Simulation summary

Crystal	Symmetry	System	Method	Result
GaAl6PAs6	#44	neutral Al monovacancy (V(Al)) (site 3 of 6), supercell of 28 atoms	DFT (LDA)	computed maximum bandgap in the neighbourhood of the Fermi energy 0.809 eV; computed ε(lowest unoccupied) − ε(highest occupied) 0.000 eV
ordered Zr0.5Ti0.5Si (010)	#26	5.1 Å slab	DFT-r2SCAN	workfunction 3.92 eV